Simulation summary

[hybrid DFT (HSE06)] rutile (O2Ti), titanium-site copper (Cu_Ti), charge -2, spin 1/2, about C2h symmetry, nucleus: Cu with 6 O at 1.97 to 2.10 Å, part of the defect and with the most spin: atomic spin population (Voronoi partitioning) = 0.778 electrons, spin-up minus spin-down s occupation in the atom's PAW sphere = 0.009 electrons, PAW-sphere p spin population of the atom = -0.002 electrons, d-orbital spin population in the atom's PAW sphere = 0.778 electrons
[hybrid DFT (HSE06)] beta-N4Si3, iron interstitial (Fe_i), charge 0, spin 1, about S6 symmetry, nucleus: Si with 4 N at 1.73 to 1.74 Å, 3.46 Å from the atom with the most spin, mean of 6 alike: atomic spin population (Voronoi partitioning) = -0.004 electrons, spin-up minus spin-down s occupation in the atom's PAW sphere = -0.001 electrons
[r2SCAN on HSE06 geometries] diamond cubic Si [#227], complex of a nitrogen interstitial and an oxygen interstitial (N_i–O_i), charge 0, spin 1/2, about Cs symmetry, nucleus: Si with 1 O at 1.64 Å, 1 N at 1.74 Å and 2 Si at 2.32 to 2.33 Å, 2.94 Å from the atom with the most spin (remark: this charge is never the stable one): atomic spin population (Voronoi partitioning) = 0.014 electrons
[hybrid DFT (HSE06)] monoclinic HfO2, complex of hafnium-site titanium and the oxygen vacancy (Ti_Hf–V_O), charge -1, spin 1/2, on the O site with 3 Hf at a mean 2.08 Å, about C1 symmetry, nucleus: Hf with 7 O at 2.05 to 2.24 Å, 3.55 Å from the atom with the most spin: atomic spin population (Voronoi partitioning) = 0.002 electrons, d-orbital spin population in the atom's PAW sphere = 0.002 electrons
[DD-PBE0 on HSE06 geometries] 4H-CSi [#186], complex of carbon-site oxygen and a hydrogen interstitial (O_C–H_i), 4H polytype, charge 0, spin 1/2, on the quasi-cubic site of C, about C1 symmetry, nucleus: Si with 1 H at 1.55 Å and 3 C at 1.86 to 1.90 Å, 3.29 Å from the atom with the most spin (remark: this charge is never the stable one): atomic spin population (Voronoi partitioning) = 0.111 electrons
[PBEsol on HSE06 geometries] cubic O3Y2, yttrium vacancy (V_Y), charge +2, spin 3/2, on the Y site with 6 O at a mean 2.28 Å, about C2 symmetry, nucleus: Y with 6 O at 2.23 to 2.32 Å, 2.28 Å from the atom with the most spin, mean of 2 alike (remark: the state is in doubt; the ground state is unsure): atomic spin population (Voronoi partitioning) = -0.004 electrons
[r2SCAN on HSE06 geometries] sinoite (N2OSi2), complex of oxygen-site fluorine and the silicon vacancy (F_O–V_Si), charge -2, spin 1/2, about C1 symmetry, nucleus: Si with 1 O at 1.63 Å and 3 N at 1.68 to 1.76 Å, 1.68 Å from the atom with the most spin, mean of 2 alike: atomic spin population (Voronoi partitioning) = 0.003 electrons
[PBEsol on HSE06 geometries] cubic InP [#216], native phosphorus interstitial (P_i), charge 0, spin 1/2, about Cs symmetry, nucleus: In with 4 P at 2.52 to 2.57 Å, 4.12 Å from the atom with the most spin: atomic spin population (Voronoi partitioning) = 0.007 electrons